Computed values

| Crystal | Symmetry | Theory | Result |
|---|---|---|---|
| monoclinic SnTiS4 | C2/m | r2SCAN+rVV10 | DOS at the Fermi level (SOC included) 0.04 per eV per atom |
| SnTaSe4 | C2/c | r2SCAN+rVV10 | DOS at the Fermi level (SOC included) 0.20 per eV per atom |
| monoclinic RhSbTe4 | P2/m | r2SCAN+rVV10 | DOS at the Fermi level (SOC included) 0.41 per eV per atom |
| trigonal Pd2NiTe6 | P-31m | r2SCAN+rVV10 | DOS at the Fermi level (SOC included) 0.45 per eV per atom |
| HfGeSe | P4/nmm | r2SCAN | DOS at the Fermi level (SOC included) 0.10 per eV per atom |
| monoclinic Ir3NiO6 | P2/m | r2SCAN | DOS at the Fermi level (SOC included) 0.35 per eV per atom; E_coh (SOC) 4.90 eV atom⁻¹ |
| HgGa4Sb4Se | R3m | r2SCAN+rVV10 | DOS at the Fermi level (SOC included) 0.001 per eV per atom |
| CsRb3KHg | P21/m | r2SCAN | DOS at the Fermi level (SOC included) 0.67 per eV per atom |
| orthorhombic LaTe2S | Cmcm | r2SCAN+rVV10 | DOS at the Fermi level (SOC included) 0.16 per eV per atom |
| HgCd4O5 | I4/m | r2SCAN | DOS at the Fermi level (SOC included) 0.07 per eV per atom |
| tetragonal Ni2ThB2C | I4/mmm | r2SCAN | DOS at the Fermi level (SOC included) 0.53 per eV per atom |
| cubic Al12W | Im-3 | r2SCAN | DOS at the Fermi level (SOC included) 0.27 per eV per atom; E_coh (SOC) 3.96 eV atom⁻¹ |